DFT (PBEsol) predicts that Mg$_3$S$_2$Te (P31m, #157) has an E$_{form}$ of -1.19 eV atom⁻¹.
DFT (PBE) gives $\mathrm{Br_{Se}}$ (site 1 of 4) in a sheet of ordered Hf$_{0.75}$Ti$_{0.25}$Se$_2$ (1 out of 24) a vacuum work function of 5.09 eV.
RPBE predicts that MgAgN (Pnma, #62) has a calculated VBM–CBM gap of 0.00 eV.
DFT-LDA predicts that a (11$\bar{2}$0) slab of Hg$_2$AsI (R3m, #160) (t$_{film}$ = 6.7 Å) has an E$_{surf}$ of 0.19 J m-2.
DFT (PBE) gives $\mathrm{P_{S}}$ in 1T-hafnium(IV) sulfide (+1.6% biaxial strain in the (0001) plane, 1/18 doping) a calculated largest eigenvalue gap in the neighborhood of the Fermi level of 0.682 eV and a calculated highest occupied to lowest unoccupied eigenvalue gap of 0.000 eV. As measured, undoped HfS2 (P-3m1) has a band gap of 1.96 eV.
PBE+D3(BJ) predicts that a nanosheet of Hf$_2$P$_3$I$_3$ (Pm, #6) (1 layer thick) has a mean NN distance of 2.620 Å, a z$_{max}$ − z$_{min}$ of the atomic positions of 6.509 Å, a unit-cell parameter a of 3.814 Å and a unit-cell edge length b of 5.854 Å.
r2SCAN meta-GGA predicts that ordered GaP$_{0.5}$Sb$_{0.5}$ (R3m, #160) has a density of states N(E) averaged over approximately E$_F$ ± 0.4 eV of 0.038 states/eV per atom.
DFT (PBEsol) gives a (100) slab of Fe$_2$PtPd (I4/mmm, #139) (t$_{film}$ = 5.7 Å) a net magnetic moment μ of 1.73 Bohr magnetons per atom.
DFT (PBEsol) gives $\mathrm{Cl_{C}}$ in rocksalt columbium carbide (dopant: Cl, 12.5%) a density of states N(E) averaged over approximately E$_F$ ± 0.4 eV of 0.438 states/eV per atom.
r2SCAN meta-GGA predicts that the (110) surface of ThPdSn (F-43m) (7.1 Å film) has a vacuum work function of 3.54 eV.
r2SCAN meta-GGA predicts that the (110) surface of Pb6S3SeTe2 (P2/m) (11.5 Å film) has a VBM depth below vacuum of 4.83 eV.
DFT (PBEsol) gives neutral $\mathrm{O_{i}}$ in HfNb$_3$N$_4$ (P$\bar{6}$m2, #187) (32-site supercell) a maximum host-atom displacement of 0.107 Å.
HSE06@PBE gives a (11$\bar{2}$0) slab of ordered ZnS$_{0.5}$Se$_{0.5}$ (P3m1, #156) (t$_{film}$ = 5.9 Å) an electron affinity of 3.34 eV.
RPBE predicts that ordered Sc$_{0.5}$Al$_{0.5}$N (P4/mmm, #123) has an atomic volume of 10.4 Å³ per atom.
WC gives the (001) surface of γ-TiCu (P4/nmm) (17.5 Å film) (remark: doubtful: it includes the strain energy of another functional's geometry) an E$_{surf}$ of 2.71 J m-2.
PBE+D3(BJ) gives a neutral W vacancy in WMoSe3Te (P3m1) (24-atom cell) a mean radial shift ⟨Δr⟩ of the defect's first neighbours (negative if inward) of -0.036 Å and a maximum host-atom displacement of 0.230 Å.
HSE06@PBE gives a (001) slab of galena (lead monosulfide) (t$_{film}$ = 14.7 Å) an electron affinity of 3.37 eV. Experiment gives PbS (Fm-3m) an electron affinity of 4.6 eV (300 K).
SCAN predicts that MgGeAs2 (Pna21) (remark: doubtful: it includes the strain energy of another functional's geometry) has an E$_{form}$ of -0.33 eV atom⁻¹.
r2SCAN+rVV10 predicts that a nanosheet of HfSSe (C2/m, #12) (1 layer thick) (remark: doubtful: the k-points may have missed a band edge, or a crossing of bands) has a m$_e$* of 0.41 m_e.
rev-vdW-DF2 predicts that $\mathrm{Sb_{W}}$ (site 2 of 2) in TaNbW$_2$S$_8$ (Pmm2, #25) (1 out of 4) has a density of states N(E) averaged over approximately E$_F$ ± 0.4 eV of 0.364 states/eV per atom.
PET-MAD-S 1.6+D3(BJ) (machine-learned potential) gives a sheet of YLuCl6 (C2) (2 layers) a cleavage energy E$_{cl}$ of 0.17 J m-2.
PET-OMat-S (machine-learned potential) predicts that Pb2MoWO8 (I-4) has a K$_0$ of 66 GPa.
WC predicts that B substituting for C in Mo2GaC MAX phase (P63/mmc) (under -0.75% of biaxial strain in the (0001) plane (on the ordered crystal's own axes), 25% B) has a density of states N(E) averaged over approximately E$_F$ ± 0.4 eV of 0.571 states/eV per atom.
DFT (PBEsol) gives a (111) slab of Cs$_2$TiCl$_6$ (cesium titanium(IV) chloride) (Fm$\bar{3}$m, #225) (t$_{film}$ = 11.8 Å) a calculated minimum direct band gap of 2.324 eV.